- AuPt (P4/mmm, no. 123): PBE theoretical band gap 0.0 eV [experimental value: Au0.5Pt0.5 (alloy): band gap 0 eV (metallic, no gap)]
- Ga2PAs (C2/m, no. 12), (001) surface plane, t_film = 13.6 Å: PBE mean distance to the nearest neighbour 2.386 Å, distance between the film's outermost nuclei 13.40 Å, shortest distance between two atoms 2.202 Å
- zinc metastannate (R32, no. 155), bismuth on the tin site, sublattice concentration 1/8: LDA (remark: doubtful: it includes the strain energy of another functional's geometry) substitution energy 2.6 eV
- In4AlSb5 (Cm): PBEsol shear modulus (Hill average) 21.93 GPa, Young's modulus (Hill average) 56.48 GPa, Poisson's ratio (Hill average) 0.288, Vickers hardness (empirical estimate) 3.311 GPa, longitudinal speed of sound in a polycrystal 3.679 km/s, transverse speed of sound in a polycrystal 2.008 km/s